crystal	space group	case	functional	remark	result
otherwise hydrogen-terminated Ge(110) surface	-	reaction B(CH3)3(g) → B(CH3)2* + CH3* (dissociative adsorption) at two bonded surface atoms (bare Ge and bare Ge), lateral cell area of 1.36 nm²	transition-state theory on rev-vdW-DF2//r²SCAN+rVV10	r2SCAN+rVV10 missed its lab check on barriers	log10 of the rate constant of crossing the barrier in s⁻¹ (from the adsorbed state, 300 °C) 4.8; log10 of the rate constant of crossing the barrier in s⁻¹ (from the adsorbed state, 400 °C) 5.9; log10 of the rate constant of crossing the barrier in s⁻¹ (from the adsorbed state, 500 °C) 6.7
gaseous Ru(SiHCl2)Cl3	-	-	PBE0-D3(BJ)//ωB97X-D3(BJ)	-	energy of the singlet relative to the triplet 4.4 kJ/mol
aqueous reaction with reactants HF and GeF(OH)(GeH<sub>3</sub>)<sub>2</sub> and products GeH<sub>4</sub> and GeF<sub>2</sub>(OH)(GeH<sub>3</sub>)	-	1 M undissociated species in pure water, implicit solvent only	r²SCAN-D4/SMD//B3LYP-D4	checked against only a few measurements; the continuum hydrates HF too weakly	Gibbs energy of reaction at 25 °C -53.5 kJ/mol
GaAs (110) (clean surface, in-plane strain +3.0%)	-	reaction AsH3(g) → AsH2* + H* (dissociative adsorption; AsH2 goes to the Ga atom and H to the As atom) at two bonded surface atoms (bare Ga and bare As), lateral cell area of 1.44 nm²	RPBE//r²SCAN+rVV10	r2SCAN+rVV10 missed its lab check on barriers	activation barrier (from the adsorbed state) 1.10 eV; transition-state energy (relative to the separated reactants) 1.03 eV; reverse barrier 1.23 eV
bare (110) face of Pt	-	recoil ejection of Pt from the surface, outward kick perpendicular to the surface on the top-layer Pt that is the highest atom, 7 Pt-Pt surface bonds, 0.87 nm² supercell at 0 K	r²SCAN molecular dynamics	not checked against measurements; r2SCAN probably overstates the slab's magnetism	outward kinetic energy left to the Pt once it has escaped (estimated after a recoil of 6.973 eV) 0.19 eV; outward kinetic energy left to the Pt once it has escaped (estimated after a recoil of 8.815 eV) 2.28 eV
ligand redistribution Ru(CH<sub>3</sub>)F<sub>4</sub>(g) + Al(CH<sub>3</sub>)<sub>3</sub>(g) → Ru(CH<sub>3</sub>)<sub>2</sub>F<sub>3</sub>(g) + Al(CH<sub>3</sub>)<sub>2</sub>F(g)	-	-	ωB97X-D3(BJ)	-	Ru-C distance (new bond in the first product) 2.03 Å; Ru-C Mayer bond order (new bond in the first product) 1.06; Hirshfeld charge on the Ru in the first product 0.81 e; Al-F distance (new bond in the second product) 1.67 Å; Al-F Mayer bond order (new bond in the second product) 1.06; Hirshfeld charge on the Al in the second product 0.65 e
the reaction AlCl3* → AlCl2* + Cl* on Al-terminated Al3Ti(110) precovered with 8.6 CH3 per nm²	-	1.4 nm² cell	RPBE//rev-vdW-DF2	the surface itself rearranges; the layer rearranges into a lower form than its reference; an adsorbed state may be short-lived; the layer has a lower arrangement that the search missed; the barrier may be far too high, as the path may not begin at the reactant's lowest pose; counts from the reactant's rearranged layer; the top may be too high, as its layer is in a higher form than the reactant's; the layer is metastable; only an estimate, as no saddle converged; the reactant is unbound in this method, so this means little	activation barrier from the adsorbed reactant 3.38 eV
Sb substituting for one Ni atom at a depth of 0.1 Å in Ni/Si-terminated NiSi(010)	-	unit cell with b < a < c, Sb leaves the site during geometry optimization	BEEF-vdW on rescaled rev-vdW-DF2 geometries	the same calculation in rev-vdW-DF2 missed its lab check on pure metals	substitution energy (Sb taken from gaseous SbH3 minus 3/2 H2, Ni returned to ferromagnetic solid Ni) -1.10 eV; segregation energy (from the like site 5.0 Å deep, negative if this site is favored) -4.17 eV
Cl occupying the oxygen site in amorphous 4:1:1 In-Ga-Zn oxide	-	-	DFT (r2SCAN)	a learned potential made the glass; not checked against measurements; a lower hop is often missed; one hop doesn't show how mobile it is; the sites that gave a value needn't be typical	standard deviation over sites of the lowest single-hop barrier (charge +1, Cl moves to another place) 0.96 eV
Mg/Mo co-doped rocksalt AlN with 37.5% Mg and 12.5% Mo on the cation sites	-	σ = 0, single SQS configuration, Al<sub>24</sub>Mg<sub>18</sub>Mo<sub>6</sub>N<sub>48</sub>	DFT (LDA)	the same calculation in HSE06 missed its lab check	computed band gap (counting any defect levels) 0.48 eV
monoclinic Ga<sub>2</sub>O<sub>3</sub>	-	Mg<sub>Ga</sub> defect, charge -1, at a 6-fold site of Ga, Cs symmetry, atom: the defect's Mg, with 6 O as neighbours	DFT (r2SCAN)	-	on-site force constant (stiffest axis, with all other atoms held) 13.9 eV/Å²; on-site force constant (middle axis, with all other atoms held) 13.6 eV/Å²; on-site force constant (softest axis, with all other atoms held) 9.70 eV/Å²
monoclinic HfO<sub>2</sub>(-111) with a hydroxylated surface: terminal OH 2.3 nm⁻², bridging OH 2.3 nm⁻², H<sub>2</sub>O 2.3 nm⁻²	-	reaction O-H* + SiH(NMe2)3 → O-SiH(NMe2)2* + HNMe2 (first ligand exchange), lateral cell area of 1.31 nm²	r²SCAN+rVV10	this method missed its lab check on barriers	activation barrier (from the adsorbed state) 0.57 eV; transition-state energy (relative to the separated reactants) -0.34 eV; reverse barrier (from the adsorbed products) 1.25 eV; overall barrier (largest rise from any state to a later one, desorption included) 0.58 eV
AlN	-	Li<sub>Al</sub>–H<sub>i</sub>, charge +1, spin 1, about Cs symmetry, nucleus: Li with 4 N at 1.90 to 2.16 Å, 1 H at 1.91 Å and 3 Al at 2.50 to 2.54 Å, part of the defect, 2.03 Å from the atom with the most spin	hybrid DFT (HSE06)	the ground state is unsure	isotropic ⁷Li hyperfine coupling a 12.3 MHz; axial ⁷Li hyperfine coupling b (A∥ = a + 2b) 2.45 MHz; quadrupole coupling eQVzz/h of ⁷Li 0.28 MHz; field-gradient asymmetry η 0.65; net spin on the atom (in its Voronoi cell) 0.085 electrons; net s spin on the atom (in its PAW sphere) 0.002 electrons
clean Si(001)-2×1 terminated by a monolayer of As	-	neutral Pb atom on Si's site, lateral cell area of 2.36 nm²	r²SCAN+rVV10	this method missed its lab check	segregation energy from the ninth atomic layer to the second atomic layer (negative if favourable) -0.65 eV; segregation energy from the ninth atomic layer to the third atomic layer (between the dimer rows) (negative if favourable) -0.49 eV; segregation energy from the ninth atomic layer to the fourth atomic layer (between the dimer rows) (negative if favourable) -0.36 eV; segregation energy from the ninth atomic layer to the fourth atomic layer (under a dimer row) (negative if favourable) 0.26 eV; segregation energy from the ninth atomic layer to the sixth atomic layer (negative if favourable) -0.02 eV
Co(CO) adsorbed on Al/Co-terminated CoAl(110) precovered with 5.5 AlCl per nm²	-	0.91 nm² cell	rev-vdW-DF2	-	shortest bond from adsorbate Co to surface Al 2.36 Å; shortest bond from adsorbate Co to surface Co 2.52 Å; Co-C bond length within the adsorbate 1.73 Å; C-O bond length within the adsorbate 1.16 Å
BN	F-43m	Si<sub>B</sub>–Si<sub>B</sub>, ground-state structure at each charge state q	DFT (r2SCAN)	not checked against measurements	transition level above valence band (+1/0) 3.82 eV; pressure coefficient of the transition level's height above the valence band (+1/0) 4 meV/GPa; pressure coefficient of the transition level's depth below the conduction band (+1/0) 0 meV/GPa